Calculated properties

Gd5 Pd2 Sb1 (001) surface [#140]
functional: r2SCAN meta-GGA
specific surface energy: 0.81 J/m2

Hf1 Ni1 P1 Zr1 (111) surface [#11], non-spin-polarized
functional: r2SCAN meta-GGA
specific surface energy: 1.82 J/m2

Ba2 Mg7 (01-12) surface [#166]
functional: r2SCAN meta-GGA
specific surface energy: 0.59 J/m2

RaAu2Bi4 [P42/mnm], (311) surface
functional: r2SCAN+rVV10
remark: perhaps lowered by a distortion
specific surface energy: 0.54 J/m2